Computed values

[DFT-r2SCAN] orthorhombic In₄CuSr (Cmcm): ωp = 4.91 eV, RMS Fermi velocity = 8.61 ×10⁵ m/s, electrical resistivity times electron MFP = 18.9 ×10⁻¹⁶ Ω m², smallest principal plasma frequency = 4.63 eV, maximum plasma energy ħω_p = 5.36 eV, ρ × λ (best axis) = 17.0 ×10⁻¹⁶ Ω m²